Simulation summary

AsH4P3Ra4 (space group R3m)
functional: DD-PBE0
computed smallest valence-to-conduction band gap at the same k-point: 1.897 eV

Fe3Li2NaO6 (space group C2/m)
functional: HSE06
max. atomic spin moment m_s: 4.150 Bohr magnetons

BrCu2I (space group P4_2cm)
functional: LDA
ΔH_f: -0.28 eV atom⁻¹

AuCdGaTe3 (space group Cm)
functional: r2SCAN
K_0: 48 GPa

CCuLa2Rh (space group P4/mmm)
functional: HSE06
remark: without LO-TO splitting
highest phonon wavenumber at q = 0 (without LO–TO splitting): 701 cm^-1

ZrAuZn (space group I4mm)
functional: SevenNet-0 (machine-learned potential)
remark: doubtful: it relaxed to a cell whose proportions differ from the given one's by over 8%
volume: 18.1 Å³ per atom

As2In5PSb2 (space group Imm2), +2.4% [100]/[001] shear strain
functional: HSE06
computed smallest valence-to-conduction band gap at the same k-point: 0.279 eV

BaCu3 (space group R-3m)
functional: r2SCAN+SOC
computed bandgap: 0.00 eV